{"compound": "aqueous cleavage of the Si-Si bond of SiF3-SiH2PH2 (a cluster model of phosphorus-doped silicon) by HF", "system": "with 3 extra explicit water molecules and 1 M etchant, via an associative route", "method": "ωB97M-V/C-PCM//B3LYP-D4", "remark": "this method missed its lab check; the change with temperature is unreliable", "log₁₀(k_TST/s⁻¹) per bond (80 °C, [etchant] = 1 M)": -7.2}
{"compound": "shorted MIM capacitor with a wurtzite Ga0.67Sc0.33N(0001) dielectric and Rh(111) electrodes", "system": "8 cation planes thick, ordered alloy with zigzag chains of the rarer cation, fcc Rh strained to fit the film, abrupt single-domain model, at the interface the polarization points away from", "method": "r2SCAN+rVV10", "remark": "not checked against measurements", "area-normalised count of contacts from film nitrogen to electrode rhodium [per nm²]": 14.1, "length of the shortest contact between nitrogen in the film and rhodium in the electrode [Å]": 2.05, "average length of interfacial contacts between N atoms of the film and Rh atoms of the electrode [Å]": 2.18, "area-normalised count of contacts from film scandium to electrode rhodium [per nm²]": 15.3, "length of the shortest contact between scandium in the film and rhodium in the electrode [Å]": 2.68, "average length of interfacial contacts between Sc atoms of the film and Rh atoms of the electrode [Å]": 3.25}
{"compound": "reaction Ni(tmeda)Cl2* → Ni(tmeda)Cl* + Cl* on Ni/Si-terminated NiSi(111) precovered with 5.2 Cl per nm²", "system": "1.54 nm² cell, tmeda: tetramethylethylenediamine", "method": "harmonic transition-state theory on rev-vdW-DF2", "remark": "this method missed its lab check on clean surfaces' barriers; the layer rearranges into a higher form than its reference, and a lower one may exist; the search may have missed a lower arrangement of the layer; may be too fast, as any rise to the separated fragments isn't counted", "200 °C forward rate constant, log10(k/s⁻¹)": 12.1, "300 °C forward rate constant, log10(k/s⁻¹)": 12.2, "400 °C forward rate constant, log10(k/s⁻¹)": 12.2}
{"compound": "GaF3(01-12) at its fivefold site", "system": "ligand transfer F* + SiHCl(CH3)2 → H* + SiFCl(CH3)2, which hands H to a top Ga atom (originally bonded to 5 F), 2.01 nm² cell", "method": "RPBE//r2SCAN+rVV10", "remark": "r2SCAN+rVV10 missed its lab check on barriers; a lower path may exist", "activation barrier relative to the adsorbed state [eV]": 1.42, "transition-state energy relative to the separated reactants [eV]": 1.30, "backward barrier from the adsorbed product state [eV]": 0.80}
{"compound": "clean monoclinic ZrO2(-111)", "system": "ordered monolayer of the sulfonic acid C4H10O3S (R-SO3H → RSO3* + H*, R = butyl, H* on a surface anion), grafting density 4.51 molecules/nm², 2 per simulation cell", "method": "r2SCAN+rVV10 on rev-vdW-DF2 geometries", "remark": "this kind of calculation missed its lab check; such changes were mostly too negative", "work function change upon coating (vacuum level shift, no band bending) [eV]": -0.79}
{"compound": "gaseous GaMe2F", "system": "name: fluorodimethylgallium", "method": "G0W0@ωB97X-D3(BJ)//ωB97X-D3(BJ)", "IE of occupied level 1, numbered from the top with degenerate levels merged [eV]": 10.5}
{"compound": "bare Rh(111)", "system": "ordered monolayer of the phosphonic acid C7H9O3P (R-PO(OH)2 → RPO3H* + ½ H2, R = benzyl), 4.6 molecules per nm², 2 per cell", "method": "rev-vdW-DF2", "remark": "this kind of calculation missed its lab check; such tilts were far too large", "average tail tilt angle from the surface normal [deg]": 45}
{"compound": "Si", "space_group": "Fd-3m", "system": "Rh dopant replacing Si at the Frank partial bounding an intrinsic stacking fault, Burgers vector 1/3⟨111⟩, line along ⟨110⟩, fault plane (111), core structure: 5/7 ring, with every atom fourfold, one defect per 15.4 Å of line", "method": "HSE06 on r2SCAN geometries", "remark": "the same calculation in r2SCAN missed its lab check", "Eb to the dislocation (Eb > 0 attractive), EF − E_VBM = 0.17 eV [eV]": 1.39, "Eb to the dislocation (Eb > 0 attractive), EF − E_VBM = 0.92 eV [eV]": 1.76}
{"compound": "As_Al substitutional defect near the Al2O3/In0.5Ga0.5As(001) interface (cation-terminated In0.5Ga0.5As face)", "system": "5.8 Å into the amorphous Al2O3 from interface 1, the upper cation-terminated (001) face of In0.5Ga0.5As against Al2O3, at a site bonded to 5 O", "method": "DFT (r2SCAN)", "remark": "one site in one model; shallow levels aren't counted; includes a wider rearrangement of the stack", "defect charge q stable over the whole In0.5Ga0.5As bandgap [e]": 0.00}
{"compound": "α-cristobalite SiO2(101) surface with 2.4 OSi(CH3)3 and 2.4 OH groups per nm²", "system": "O atom (in a molecule with no bond to the surface; bonded to H and C; donating an H bond to O) of intact adsorbed tBuCOOH, adsorption density 0.61 nm⁻²", "method": "PBEsol ΔSCF on r2SCAN+rVV10 geometries", "remark": "its lab check passed, but had no case like this; one of several forms of this termination; at best metastable, as a reacted form is lower", "O 1s binding energy (referenced to the vacuum level of the adsorbate-free surface, calibrated to one measured line) [eV]": 538.41, "XPS chemical shift of O 1s from the substrate component [eV]": 1.19}
{"compound": "bare GaN(10-10)", "system": "band of the antisymmetric Ga-N stretch of N bonded to three Ga and Mo (mixed with the Ga-N stretch of N bonded to three Ga and Mo; the 2nd highest in wavenumber of 3 such; one mode per cell) at the reacting site after the step MoO2Cl2 → MoO2Cl* + Cl*, 1.0 nm² cell", "method": "r2SCAN+rVV10", "remark": "the product may have lower forms", "vibrational frequency in the harmonic approximation [cm-1]": 544}
{"compound": "halite-type ZnO with manganese replacing 8.33% of the host cations", "system": "fully relaxed Zn44Mn4O48 supercell, one special quasi-random structure", "method": "DFT (LDA)", "remark": "the same calculation in r2SCAN+rVV10 missed its lab check; a structure has almost no gap, so the k-mesh may be too coarse", "total energy relative to the wurtzite structure [meV per formula unit]": 202.6}
{"compound": "interstitially incorporated Ag in amorphous Zr2Al2O7", "system": "mean over the most stable site of each cell", "method": "DD-PBE0 on r2SCAN geometries", "remark": "not checked against measurements; a learned potential made the glass; charge or spin leaves the guest in some cells", "trap level Et − Ev (+1/-1) [eV]": 4.67}
{"compound": "α-Al2O3(0001) (hydroxylated, bridging OH: 15.3 nm⁻²)", "system": "band of the O-H stretch of hydrogen-bonded OH bonded to two Al (the lower in wavenumber of 2 such; one mode per cell) at the reacting site before the step O-SiMe3* + AlMe3 → O-AlMe2* + SiMe4 (earlier: SiMe3(NMe2) binds at O-H and loses NMe2 as HNMe2), 1.4 nm² supercell", "method": "DFT (PBEsol)", "remark": "such values missed their lab check in r2SCAN+rVV10", "vibrational frequency in the harmonic approximation [cm-1]": 3423}
{"compound": "Ga-Zn-O in the amorphous phase (Ga:Zn at. ratio 1:5)", "system": "Zn atom (bonded to 4 O at 1.95 to 2.00 Å), defect-free quenched configuration #6", "method": "HSE06 on r2SCAN geometries", "remark": "such values missed their lab check; a learned potential made the glass", "⁶⁷Zn NMR quadrupolar coupling parameter C_Q [MHz]": 16.6}
{"compound": "rutile GeO2", "system": "molybdenum atom occupying a germanium lattice site (Mo_Ge), charge +1, spin 1/2, about D2h symmetry, nucleus: O with 2 Ge at 1.91 to 1.92 Å and 1 Mo at 1.92 Å, 1.92 Å from the atom with the most spin, mean of 2 alike", "method": "r2SCAN on HSE06 geometries", "remark": "in a test radical the isotropic part was over 25% off the all-electron value", "isotropic ¹⁷O HFCC [MHz]": 2.57, "anisotropic ¹⁷O hyperfine coupling constant b (A∥ = a + 2b) [MHz]": 1.30}
{"compound": "Ru2Al3", "space_group": "I4/mmm", "system": "suspended (110)-oriented film, 0.44 nm in thickness,, 2-layer slab", "method": "DFT (r2SCAN)", "remark": "not checked against measurements; magnetic here, unlike the bulk, perhaps spuriously", "E − E_bulk per atom at 0 K [eV per atom]": 0.891, "excess energy per unit nominal surface area at 0 K [J/m2]": 2.30}
{"compound": "outward diffusion of H at the Mo(111) surface", "system": "the most weakly bound atom of an adsorbed layer of 15.5 H atoms/nm² (8 per cell), with the others left on the surface, from its most stable site 2.15 to 4.3 Å deep to that up to 2.15 Å deep, no tunneling", "method": "RPBE + harmonic transition-state theory on rescaled rev-vdW-DF2 geometries and vibrations", "remark": "not checked against measurements; the saddle leads to a state with another adatom moved", "lg(k/s⁻¹) at 200 °C": 10.9, "lg(k/s⁻¹) at 300 °C": 11.3, "lg(k/s⁻¹) at 400 °C": 11.6}
{"compound": "bare monoclinic HfO2(001)", "system": "surface Hf atom (bonded to 6 O; 0.9 Å below the adsorbate-free surface's top heavy atom) beside reacted BF3 (split into BF2 (on Hf and O) and F (on Hf)), coverage 0.95 per nm²", "method": "HSE06 ΔSCF on r2SCAN+rVV10 geometries", "remark": "its lab check passed, but had no case like this; the surface is metastable, as it has a lower form; other products may be lower; less sure for a transition metal in a compound", "XPS chemical shift of Hf 4f7/2 from the substrate component [eV]": 0.16}
{"compound": "ZnSe", "system": "vacant zinc site (Va_Zn), μ_tot(q = -1) = 1 μB, μ_tot(q = -2) = 0 μB", "method": "HISS", "mass-weighted lattice relaxation ΔQ between the -1 and -2 charge states [amu^½ Å]": 4.36, "largest shift in atomic position between the relaxed -1 and -2 charge states [Å]": 0.30}
{"compound": "Si-terminated HfSi(210) (lattice constants b < c < a) with adsorbed SiCl2SiCl3", "method": "r2SCAN+rVV10//rev-vdW-DF2", "remark": "the same calculation in rev-vdW-DF2 missed its lab check; some starts fell apart, so it may be short-lived", "ΔE_form with HCl, SiH4 and H2 gases as the energy reference [eV]": -6.42}
{"compound": "In-Zn-O in the amorphous phase (In:Zn at. ratio 1:2)", "system": "Zn atom (bonded to 4 O; 3.88 Å from the defect) at an O vacancy (charge +2; the missing O was bonded to 2 In and 2 Zn; nearest metals In at 2.4 Å, Zn at 2.5 Å, Zn at 2.7 Å, In at 2.8 Å and Zn at 2.9 Å)", "method": "LAK on r2SCAN geometries", "remark": "such values missed their lab check; a learned potential made the glass; includes a lasting rearrangement of the glass", "⁶⁷Zn NMR quadrupolar coupling parameter C_Q [MHz]": 26.9}
{"compound": "adsorbate-free Co (0001) facet", "system": "surface Co atom (bonded to 9 Co, and to S of the adsorbate; 0.1 Å above the adsorbate-free surface's top heavy atom) beside intact adsorbed thiophene, adsorption density 1.19 nm⁻²", "method": "r2SCAN ΔSCF on r2SCAN+rVV10 geometries", "remark": "its lab check passed, but had no case like this; its calibration, in a metal, may not carry over; at best metastable, as a reacted form is lower; about the mean of a spin-split line", "Co 2p3/2 core-level binding energy relative to EF (calibrated against one experimental peak) [eV]": 778.30}
{"compound": "the reaction BF* → B* + F* on Ir(100)", "method": "rev-vdW-DF2", "remark": "not checked against measurements", "energy change of the surface reaction, each species adsorbed on its own [eV]": 1.22}
{"compound": "coherent epitaxial film of Al0.25Ga0.75N on the (0001) surface of GaN", "system": "Ga atom (bonded to 3 N at 1.88 to 1.89 Å and 1 F at 2.19 Å; bonded to the added F; 0.9 Å into the GaN from the interface at the Ga face (0001) of GaN) at an N vacancy with added F (charge +2; 1.6 Å into the GaN from the interface at the Ga face (0001) of GaN) in a stack", "method": "hybrid DFT (HSE06)", "remark": "one small model of the interface; the alloy is an ordered stand-in", "ground-state IAO charge of Ga [e]": 0.93}
{"compound": "a shorted capacitor of polar (Pca21) Hf0.5Zr0.5O2 (001) between W(110) electrodes", "system": "8 cation planes thick, ordered alloy, bcc W strained to fit the film, abrupt single-domain model, polarization counted from cubic fluorite, with V in place of all the outermost cations and 1/2 O added for each outermost cation at its top interface, polarized away from the top interface", "method": "r2SCAN+rVV10", "remark": "not checked against measurements", "zero-field Pz of the mid-film structure (cubic fluorite reference) [μC/cm2]": 54.5, "relative change in out-of-plane lattice spacing from bulk to film center at the same in-plane lattice [%]": -0.1, "mean bulk cation–anion polar displacement along the out-of-plane direction [Å]": 0.29}
{"compound": "Si-O bond breaking by H3PO4(aq) in SiO2 modeled as a SiF3-OSiH3 cluster", "system": "with 4 extra explicit water molecules and 1 M etchant, via an associative route", "method": "r2SCAN-D4/SMD//B3LYP-D4", "remark": "this method missed its lab check; the change with temperature is unreliable", "log₁₀(k_TST/s⁻¹) per bond (80 °C, [etchant] = 1 M)": 5.6, "log₁₀(k_TST/s⁻¹) per bond (160 °C, [etchant] = 1 M)": 4.9}
{"compound": "In-substituted polar orthorhombic ZrO2 with In on 6.25% of cation sites and 1.56% of the O sites vacant to compensate it", "system": "in-plane cell vectors of the polar phase's (111) plane scaled by +2% biaxial strain, own orientation of lowest energy, one special quasi-random Zr30In2O63 cell", "method": "r2SCAN+rVV10", "remark": "not checked against measurements", "shortest axis of the pseudocubic unit cell [Å]": 5.110, "intermediate axis length of the pseudocubic unit cell [Å]": 5.123, "max(apc, bpc, cpc) [Å]": 5.322}
{"compound": "transition state of the gas-phase reaction MoH2Cp2 + Si(OCH3)(OSiH3)3 → MoH2(CH3O)Cp + Si(OSiH3)3(cyclo[CHCHCHCHCH])", "system": "singlet path; second reactant: a molecular model of a methoxy group; surface modeled: silica", "method": "ωB97X-D3(BJ)", "imaginary frequency magnitude [cm-1]": 232, "Hirshfeld group charge Q of the atoms originating from the first reactant [e]": 0.16}
{"compound": "SiH3SiH2SiH2 on Co/Si-terminated CoSi(100) in the presence of preadsorbed chlorine (8.5 × 10¹⁴ atoms/cm²)", "system": "1.17 nm² surface supercell", "method": "RPBE//rev-vdW-DF2", "remark": "the same calculation in rev-vdW-DF2 missed its lab check on clean surfaces; the surface itself rearranges; the layer rearranges into a higher form than its reference, and a lower one may exist; an adsorbate has partly split; an adsorbed state may be short-lived; the clean surface was searched harder than the layer", "ΔE_ads relative to the clean surface (positive = weaker adsorption) [eV]": 4.00}
{"compound": "amorphous In-Zn oxide (In:Zn = 2:1)", "system": "O atom (bonded to 3 In and 1 Zn; 3.13 Å from the defect) at an O vacancy with one H 3.3 Å away (charge -1; as H on metal; the missing O was bonded to 3 In and 1 Zn; the metals nearest to the vacant site are In at 1.8 Å, In at 1.9 Å, In at 2.0 Å, In at 3.4 Å and In at 3.5 Å)", "method": "DFT (r2SCAN)", "remark": "such values missed their lab check; a learned potential made the glass; metals trap two of the electrons, and in HSE06 such forms are almost never as stable as charge +1; the sign means little, as η is near 1", "¹⁷O quadrupolar coupling constant C_Q [MHz]": -2.87, "quadrupole asymmetry parameter η": 0.98}
{"compound": "GaP (F-43m) with Be on 1.56% of the Ga sites (3.9×10²⁰ cm⁻³)", "system": "periodic array of neutral dopants, at the undoped r2SCAN lattice, no spin-orbit coupling", "method": "TASK on r2SCAN geometries", "remark": "the same calculation in HSE06 missed its lab check", "calculated Δ(EC − EV) on doping for the host-like band edges [eV]": -0.010}